DFT results

Compound & Space group & Case & Method & Result \\
\hline
Ti4Si2CN & P-3m1 & - & PET-OMat-S (machine-learned potential) & Hill shear modulus 112.1 GPa; VRH-averaged elastic modulus E 277.0 GPa; stiffness matrix element C11 283.4 GPa; stiffness matrix element C12 102.0 GPa; stiffness matrix element C13 112.5 GPa; stiffness matrix element C33 359.5 GPa \\
tetragonal CaZnGeH & #129 & in the CaNiGeH lattice & BEEF-vdW & calculated E$_{gap}$ 0.00 eV \\
cubic Na$_{2}$PdH$_{6}$ & #225 & - & LDA & calculated minimum vertical band gap 3.512 eV \\
rhombohedral K$_{2}$InBiCl$_{6}$ & #146 & under +3.38% shear between [11$\bar{2}$0] and [0001] & HSE06 & calculated E$_{gap}$ 3.07 eV \\